Computed values

Q: What does linear response in r²SCAN give for Nb2Ge (Pnma)?
A: The λ is 0.27.

Task: estimate the HSE result for La3YW4B16 (Pm) (temperature: 300).
Answer: largest eigenvalue of the κl tensor at 300 K (HSE06 + BTE) 50.59 W/mK, average isotopically pure lattice thermal conductivity at 300 K (BTE, HSE06) 36.96 W/mK, fraction of the scattering of heat-carrying phonons arising from four-phonon (4ph) processes in an HSE06 Boltzmann transport calculation at 300 K 1.6 %, phonon mean free path at 50% cumulative lattice thermal conductivity at 300 K (BTE, HSE06) 220.4 nm, a-axis lattice thermal conductivity at 300 K (BTE, HSE06) 31.09 W/mK and lattice contribution to the thermal conductivity along b at 300 K (Boltzmann transport, HSE06 hybrid functional) 50.59 W/mK

Task: estimate the Meep, on r²SCAN+rVV10 with the gap of G₀W₀@r²SCAN result for InSb3O6 (C2) (gap: G0W0, wavelength: 193, period: 100, width: 30, height: 150).
Answer: ER of the wire-grid polarizer (WGP) at 193 nm 39.4 dB and wire-grid polarizer transmittance at 193 nm 26 %

Q: What does r²SCAN give for Chevrel-phase YbMo6S8?
A: The bulk modulus K is 76 GPa.

Q: What does r²SCAN give for Cu2HgSiSe4 (I-42m)?
A: The computed VBM–CBM gap is 0.22 eV.

Task: estimate the PET-MAD, by classical dynamics at 300 K result for MoSi2 (P6_222) (temperature: 1600).
Answer: linear thermal expansion coefficient at 300 K from molecular dynamics with a universal interatomic potential 9.9 ×10⁻⁶ K⁻¹

Task: estimate the r²SCAN result for CaY3C6 (R3c).
Answer: volume per atom 14.4 Å³ per atom

Q: What does HSE give for spinel CdIn2S4?
A: The computed smallest direct gap is 2.36 eV, the mass density is 4.81 g/cm^3 and the E_hull (compound itself excluded from the hull) is -28 meV atom⁻¹.
In experiments on CdIn2S4 (Fd-3m), the smallest direct gap is 2.62 eV (spinel, 300 K, allowed transition, optical) and the density is 4.934 g/cm³ (spinel, calculated from X-ray cell).

Task: estimate the HSE result for Zn5SeS4 (I-4m2).
Answer: volume per atom 20.6 Å³ per atom

Q: What does phonons at Γ and the response to a field (r²SCAN+rVV10) give for InGaTe2 (R3m) (temperature: 600, bands: hse06, carriers: electrons, doping: 19)?
A: The static dielectric constant used in AMSET is 10.8 and the effective polar-optical-phonon (POP) energy is 22 meV.

Task: estimate the r²SCAN result for YAcO3 (Pnma).
Answer: total magnetic moment per atom 0.00 μB per atom

Task: estimate the HSE result for Cs4B6Sb11 (R3).
Answer: volume per atom 35.8 Å³ per atom

Task: estimate the r²SCAN, for one domain at 0 K result for B4 MgS.
Answer: absolute value of the piezoelectric charge constant d33 along the c axis 12.6 pC/N

Q: What does r²SCAN+rVV10 give for Sn2SbO6 (P4_2/mnm)?
A: The reflectance contrast between polarisations at 633 nm is 9 points, the mean interband contribution to Im ε between 800 and 2500 nm is 1.5, the spectrally averaged (700–1350 nm) volume-normalised absorption of a small nanosphere in water is 17.9 μm² per μm³ and the spectrally averaged (400–700 nm) volume-normalised absorption of a small nanosphere in water is 10.9 μm² per μm³.

Task: estimate the r²SCAN result for PtSn3O8 (Cmmm) (temperature: 300).
Answer: c-axis phonon thermal conductivity κph at T = 300 K (Boltzmann transport equation, r²SCAN meta-GGA) 49.09 W/mK

Q: What does phonons alone in r²SCAN, at 300 K give for BaGa4 (I4/mmm) (spin-orbit: if heavy)?
A: The phonon-limited electrical resistivity at 300 K (r2SCAN, including any spin-orbit correction) is 21.58 μΩ·cm and the r2SCAN electron mean free path at 300 K, including any spin-orbit correction is 10.0 nm.

Task: estimate the r²SCAN, at 300 K with vibrations result for BaCaLa2O2F6 (P4mm).
Answer: phonon-corrected volume V at 300 K from the r2SCAN meta-GGA 16.61 Å³ per atom

Task: estimate the r²SCAN result for AcOF (F-43m) (temperature: 300).
Answer: largest eigenvalue of κ_lat (r2SCAN, phonon BTE, T = 300 K) 12.19 W/mK, average lattice thermal conductivity κL at 300 K without isotope scattering (Boltzmann transport equation, r2SCAN) 12.19 W/mK, four-phonon contribution to the total scattering rate of heat-carrying phonons at 300 K (BTE, r2SCAN) 6.1 %, MFP below which phonons contribute 50% of κ_lat at 300 K (r²SCAN, BTE) 50.2 nm, lattice contribution to the thermal conductivity along a at 300 K (Boltzmann transport, r2SCAN functional) 12.19 W/mK and κph(300 K) parallel to b from the Peierls–Boltzmann equation at the r²SCAN level 12.19 W/mK

Task: estimate the r²SCAN result for HfN2 (Pa-3).
Answer: total magnetic moment per atom 0.00 μB per atom

Q: What does strained cells' stresses (r²SCAN+rVV10) give for CsGaSb4 (Pnma) (temperature: 600, bands: hse06, carriers: electrons, doping: 19)?
A: The longitudinal elastic constant cl (input to AMSET) is 49 GPa.

Task: estimate the r²SCAN result for Ca2WRe2O12 (C2/c).
Answer: bulk modulus K 42 GPa

Q: What does linear response in PBEsol give for Ti2Nb2V3Zn5 (P-6m2)?
A: The λ is 0.46.

Task: estimate the phonons at Γ and the response to a field (r²SCAN+rVV10) result for GeSiBr (P-3m1) (temperature: 300, bands: hse06, carriers: electrons, doping: 19).
Answer: static dielectric constant used in AMSET 8.5 and effective polar-optical-phonon (POP) energy 9 meV

Task: estimate the r²SCAN result for the (101) surface of Cu2B2SeS3 (C2).
Answer: specific surface energy 0.42 J m-2